Calculated properties

hexagonal wurtzite ZnO(0001) slab between the Si-terminated (111) surfaces of two CoSi₂ electrodes shorted together, 8 cation planes thick, fluorite-type CoSi2 strained to fit the film, abrupt single-domain model, planes counted from the interface that the polarization points away from / r2SCAN+rVV10 (remark: not checked against measurements; an electrode reconstructed) / mean cation Bader charge in cation plane 7: 1.26 e / mean cation Bader charge in cation plane 8: 1.06 e
short-circuited Pt(001)/BaTiO₃(001)/Pt(001) capacitor with a tetragonal P4mm film, 13 cation planes thick, ending in TiO2, fcc Pt strained to fit the film, abrupt single-domain model, planes counted from the interface that the polarization points away from / r2SCAN+rVV10 (remark: not checked against measurements) / mean cation Bader charge in cation plane 7: 2.30 e / mean cation Bader charge in cation plane 8: 1.56 e / mean cation Bader charge in cation plane 9: 2.30 e / mean cation Bader charge in cation plane 10: 1.56 e / mean cation Bader charge in cation plane 11: 2.29 e / mean cation Bader charge in cation plane 12: 1.56 e
a shorted capacitor of wurtzite Al0.67Sc0.33N (0001) between NbO2-ended SrNbO3(001) electrodes, 8 cation planes thick, ordered alloy with zigzag chains of the rarer cation, cubic perovskite SrNbO3 strained to fit the film, abrupt single-domain model, polarity named as it started, planes counted from the interface that the polarization points away from / r2SCAN+rVV10 (remark: not checked against measurements; the film didn't stay uniform, so its phase and any polarization are only the starting ones) / mean cation Bader charge in cation plane 7: 2.22 e / mean cation Bader charge in cation plane 8: 2.17 e
short-circuited Rh(001)/BaTiO₃(001)/Rh(001) capacitor with a tetragonal P4mm film, 16 cation planes thick, ending in TiO2 below and BaO above, fcc Rh strained to fit the film, abrupt single-domain model, polarized toward the top interface, reached by spontaneous reversal from the opposite polarity, planes counted from the interface that the polarization points away from / r2SCAN+rVV10 (remark: not checked against measurements) / mean cation Bader charge in cation plane 7: 2.28 e / mean cation Bader charge in cation plane 8: 1.56 e / mean cation Bader charge in cation plane 9: 2.28 e / mean cation Bader charge in cation plane 10: 1.56 e / mean cation Bader charge in cation plane 11: 2.28 e / mean cation Bader charge in cation plane 12: 1.56 e